DFT results

crystal, theory, minimum adsorbate–surface C–Al distance [Å], longest intra-adsorbate C-C bond length [Å]
cyclic surface species [C(CHCH₂)CCCHCH] on the Al termination of NiAl(100), rev-vdW-DF2, 1.93, 1.55